DFT results

According to r2SCAN+rVV10, cesium rubidium chloride (CsRbCl<sub>2</sub>) [Fm-3m] has an E<sub>b</sub> (lowest exciton, electronic + ionic screening) of 0.3586 eV, a radius a<sub>X</sub> of the lowest-lying exciton (lattice polarisation included) of 5.1 Å, a relative lowering of the ground-state exciton binding energy by lattice polarization of 34 % and a phonon energy ħω below which 90% of the lattice screening arises of 21 meV. At the r2SCAN+rVV10 level, Sn2(BO3)Cl [P321] shows an E<sub>b</sub> (lowest exciton, electronic + ionic screening) of 0.1706 eV, a radius a<sub>X</sub> of the lowest-lying exciton (lattice polarisation included) of 4.6 Å, a relative lowering of the ground-state exciton binding energy by lattice polarization of 55 % and a phonon energy ħω below which 90% of the lattice screening arises of 89 meV. At the r2SCAN+rVV10 level, rubidium cadmium bromide (RbCdBr<sub>3</sub>) [I4/mcm] shows an E<sub>b</sub> (lowest exciton, electronic + ionic screening) of 0.1243 eV, a radius a<sub>X</sub> of the lowest-lying exciton (lattice polarisation included) of 8.9 Å, a phonon energy ħω below which 90% of the lattice screening arises of 24 meV, a relative lowering of the ground-state exciton binding energy by lattice polarization of 47 % and a ratio of direct exciton binding energy to highest polar phonon energy of 5.14. According to r2SCAN+rVV10, potassium lithium cadmium oxide (KLiCdO<sub>2</sub>) [P2<sub>1</sub>/c] has an E<sub>b</sub> (lowest exciton, electronic + ionic screening) of 0.1311 eV, a radius a<sub>X</sub> of the lowest-lying exciton (lattice polarisation included) of 7.2 Å, a relative lowering of the ground-state exciton binding energy by lattice polarization of 59 % and a phonon energy ħω below which 90% of the lattice screening arises of 73 meV. At the r2SCAN+rVV10 level, sodium tin selenide (Na<sub>2</sub>SnSe<sub>3</sub>) [Cmc2<sub>1</sub>] shows an E<sub>b</sub> (lowest exciton, electronic + ionic screening) of 0.0984 eV, a radius a<sub>X</sub> of the lowest-lying exciton (lattice polarisation included) of 11.0 Å, a phonon energy ħω below which 90% of the lattice screening arises of 35 meV, a relative lowering of the ground-state exciton binding energy by lattice polarization of 37 % and a ratio of direct exciton binding energy to highest polar phonon energy of 2.84. At the r2SCAN+rVV10 level, Ba2CdSe3 [Pnma] shows an E<sub>b</sub> (lowest exciton, electronic + ionic screening) of 0.0335 eV, a radius a<sub>X</sub> of the lowest-lying exciton (lattice polarisation included) of 18.5 Å, a phonon energy ħω below which 90% of the lattice screening arises of 26 meV, a relative lowering of the ground-state exciton binding energy by lattice polarization of 59 % and a ratio of direct exciton binding energy to highest polar phonon energy of 1.31.